Computed values

PET-MAD-S 1.6 (machine-learned potential) run on HfTiN (Cmmm, no. 65), (100) surface plane, 6.9 Å slab finished: surface energy = 2.24 J/m²
rVV10 run on Ti2NbN3 (Immm), (010) surface, 8.6 Å film (remark: doubtful: it includes the strain energy of another functional's geometry) finished: surface energy = 1.59 J/m²
optB88-vdW run on YGa2 (P6/mmm, no. 191), (11-20) surface plane, 12.7 Å slab (remark: doubtful: it includes the strain energy of another functional's geometry) finished: surface energy = 1.30 J/m²
GGA-PBE run on In2GaAl2As5 (R3m), (11-20) surface, 8.4 Å film finished: surface energy = 0.51 J/m²
GGA-PBEsol run on TiNbSi4 (Amm2, no. 38), (010) surface plane, 7.0 Å slab finished: surface energy = 2.06 J/m²
GGA-PBEsol run on LuOF (R-3m), (0001) surface, 6.2 Å film finished: surface energy = 1.13 J/m²
GGA-PBEsol run on sodium nitrite (Imm2, no. 44), (100) surface plane, 3.5 Å slab finished: surface energy = 0.16 J/m²
SevenNet-0 (machine-learned potential) run on GaAlP2 (P-4m2), (100) surface, 17.5 Å film finished: surface energy = 0.77 J/m²
GGA-PBEsol run on Nb2VCN2 (I4/mmm), (110) surface, 4.3 Å film finished: surface energy = 1.41 J/m²
GGA-PBE run on PbHfS3 (Pnma, no. 62), (010) surface plane, 5.7 Å slab finished: surface energy = 0.49 J/m²
GGA-PBEsol run on ordered Cd0.5Zn0.5Te (I-42d, no. 122), (110) surface plane, 4.4 Å slab finished: surface energy = 0.26 J/m²
r²SCAN run on HfTiNi2Sn2 (Pmn2_1, no. 31), (110) surface plane, 11.5 Å slab finished: surface energy = 2.22 J/m²